Computed values

r2SCAN+SOC run on Sc8P3S4O (space group R-3m, no. 166), S-site Te (site 1 of 2), 1 in 8 finished: density of states within about 0.4 eV of the Fermi level = 0.407 states/eV per atom
vdW-DF2 run on TaMo2B2 (space group P4/mbm), C substituting for B, 1 in 12 finished: density of states within about 0.4 eV of the Fermi level = 0.496 states/eV per atom
r²SCAN run on Co2Ni2GeSi3 (space group Pm, no. 6), neutral Si antisite on the Ge site, 32-atom cell finished: density of states within about 0.4 eV of the Fermi level = 0.311 states/eV per atom
MS0 run on Hf4Mn intermetallic (space group I4/m, no. 87), neutral Hf antisite on the Mn site, 25-atom cell finished: density of states within about 0.4 eV of the Fermi level = 0.966 states/eV per atom
r²SCAN run on Hf2InC (space group R3m), Nb substituting for Hf (site 1 of 2), 1 in 14 finished: density of states within about 0.4 eV of the Fermi level = 0.294 states/eV per atom
r²SCAN run on MnCo2Ge (space group Fm-3m), Al substituting for Ge, 1 in 8 finished: density of states within about 0.4 eV of the Fermi level = 0.412 states/eV per atom, spin polarisation near the Fermi level = 52.94 %, net spin moment of the cell = 39.26 μB, largest spin moment on one atom = 3.216 μB
LDA run on ScFeIn5 intermetallic (space group Pmmm, no. 47), Fe-site Ru, 1 in 4 finished: density of states within about 0.4 eV of the Fermi level = 0.536 states/eV per atom, spin polarisation near the Fermi level = -8.91 %, net spin moment of the cell = 1.071 μB, largest spin moment on one atom = 1.946 μB
HSE06 run on SrAgIn2 (space group Cmcm), neutral Ag-on-In antisite, 32-atom cell finished: density of states within about 0.4 eV of the Fermi level = 0.338 states/eV per atom
HSE06 run on Sr2IrAuIn4 intermetallic (space group Pm, no. 6) finished: density of states within about 0.4 eV of the Fermi level = 0.386 states/eV per atom
r2SCAN+D3(BJ) run on Be12Au (space group I4/mmm), Cu substituting for Au, 1 in 4 finished: density of states within about 0.4 eV of the Fermi level = 0.229 states/eV per atom
r²SCAN run on iridium silicide Ir2Si (space group Fm-3m, no. 225), Si-site Pb, 1 in 8 finished: density of states within about 0.4 eV of the Fermi level = 0.798 states/eV per atom
rVV10 run on tin molybdenum telluride SnMoTe4 (space group P-6m2, no. 187), neutral Te antisite on the Sn site, 24-atom cell finished: density of states within about 0.4 eV of the Fermi level = 0.418 states/eV per atom
r2SCAN+D3(BJ) run on Ti2Pd9Ge (space group P4/mmm), neutral Ge-on-Ti antisite, 48-atom cell finished: density of states within about 0.4 eV of the Fermi level = 0.322 states/eV per atom
MS-B86bl run on titanium antimonide Ti5Sb3 (space group I4/mcm, no. 140) finished: density of states within about 0.4 eV of the Fermi level = 0.936 states/eV per atom
r²SCAN run on Sc4Pt2AgCu intermetallic (space group R-3m, no. 166), neutral Sc antisite on the Pt site, 32-atom cell finished: density of states within about 0.4 eV of the Fermi level = 0.712 states/eV per atom
SCAN+rVV10 run on ZrTa2SiC4 (space group P3m1) finished: density of states within about 0.4 eV of the Fermi level = 0.430 states/eV per atom
LDA run on Mg3Pd intermetallic (space group P6_3cm, no. 185), neutral Pd vacancy, 24-atom cell finished: density of states within about 0.4 eV of the Fermi level = 0.418 states/eV per atom
PBEsol run on Fe4Pt (space group I4/m), Zn substituting for Pt, 1 in 5 finished: density of states within about 0.4 eV of the Fermi level = 0.822 states/eV per atom, spin polarisation near the Fermi level = -21.69 %, net spin moment of the cell = 53.17 μB, largest spin moment on one atom = 2.655 μB
HSE12s run on La2Pt3NiAl4 (space group P-4m2), neutral Pt interstitial, 30-atom cell finished: density of states within about 0.4 eV of the Fermi level = 0.534 states/eV per atom
N12 run on tungsten carbide W2C (space group P-31m, no. 162), W-site Au, 1 in 18 finished: density of states within about 0.4 eV of the Fermi level = 0.496 states/eV per atom
LDA run on barium magnesium germanide BaMg4Ge3 (space group P4/mmm, no. 123) finished: density of states within about 0.4 eV of the Fermi level = 0.167 states/eV per atom
PBEsol run on Mg4La2PtCu intermetallic (space group Amm2, no. 38) finished: density of states within about 0.4 eV of the Fermi level = 0.593 states/eV per atom
r2SCAN+rVV10 run on nickel platinum sulfide NiPtS2 (space group I4_122, no. 98) finished: density of states within about 0.4 eV of the Fermi level = 0.364 states/eV per atom
PBEsol run on Ba2La2Zr3TiN10 (space group I4mm, no. 107) finished: density of states within about 0.4 eV of the Fermi level = 0.555 states/eV per atom, energy of mixing from BaLaTi2N5 and BaLaZr2N5 in the P4/mmm structure = 2.138 meV/atom
r²SCAN run on Pd12Au3Bi (space group P4/mmm) finished: density of states within about 0.4 eV of the Fermi level = 1.034 states/eV per atom
optB88-vdW run on Cr3Si-type Nb3Al, Al-site Ni, 1 in 8 finished: density of states within about 0.4 eV of the Fermi level = 1.237 states/eV per atom
HSE06 run on PdTe2 (space group P-3m1) finished: density of states within about 0.4 eV of the Fermi level = 0.370 states/eV per atom
r2SCAN+SOC run on PtPd3In4 intermetallic (space group R-3m, no. 166) finished: density of states within about 0.4 eV of the Fermi level = 0.342 states/eV per atom
r²SCAN run on Y4InSe3 (space group I4/mmm) finished: density of states within about 0.4 eV of the Fermi level = 0.279 states/eV per atom, shear modulus (Hill average) = 43.09 GPa, Young's modulus (Hill average) = 107.5 GPa, elastic constant C11 = 172.9 GPa, elastic constant C12 = 21.83 GPa, elastic constant C13 = 20.12 GPa
PBEsol run on Sc9ZrAl2 intermetallic (space group P4/mmm, no. 123), Al-site In, 1 in 4 finished: density of states within about 0.4 eV of the Fermi level = 1.298 states/eV per atom
SCAN+rVV10 run on Pd13Al9 (space group P-3m1), Au substituting for Pd (site 1 of 4), 1 in 26 finished: density of states within about 0.4 eV of the Fermi level = 0.289 states/eV per atom
LDA run on Ti5TaAl6 (space group Cmmm) finished: density of states within about 0.4 eV of the Fermi level = 0.816 states/eV per atom